Compound & Functional & Work of separation [J/m²] & Shortest distance across [Å] & Interface dipole [eV] \\
\hline
P21 Te2O5(100) on R-3c Al2O3(0001), fit 3 & r2SCAN+rVV10 & 1.25 & 1.80 & 1.73 \\
CaCO$_3$(10-14) deposited on ZnSiN$_2$(010) & r2SCAN+rVV10 & 1.17 & 1.74 & -1.34 \\
BaS(100) deposited on Ca$_4$P$_2$O(001) & r2SCAN+rVV10 & 1.24 & 2.79 & -0.391 \\
InGaSb$_2$(100) [zincblende (110)] deposited on PbTe(100) & r2SCAN+rVV10 & 0.372 & 2.85 & 0.498 \\